Calculated properties

DFT (PBEsol) predicts that SnHg3S4 [P-43m] (remark: doubtful: the gap is so narrow that the bands may be inverted) has a directionally averaged hole effective mass (harmonic mean) of 0.893 m_e.
HISS predicts that Ti4NiPt3Ge4 [P-43m] has a directionally averaged hole effective mass (harmonic mean) of 0.574 m_e, a Voigt–Reuss–Hill shear modulus of 81.60 GPa, a VRH-averaged elastic modulus E of 212.8 GPa, a Γ-point frequency of the computational cell's topmost phonon branch of 316.0 cm⁻¹, a formation energy referenced to the F-43m phases of TiPtGe and TiNiGe of 17.54 meV per atom and a Poisson's ratio (Hill) of 0.304.
r²SCAN+D3(BJ) gives a 2D slab of 2H-MoSSe (number of layers: 1) (remark: doubtful) a directionally averaged hole effective mass (harmonic mean) of 3.878 m_e.
mTASK gives monoclinic Cu2ZnGa2Se3S2 [Cm, No. 8] a directionally averaged hole effective mass (harmonic mean) of 0.548 m_e and a median photon energy of the optical transitions of 6.404 eV.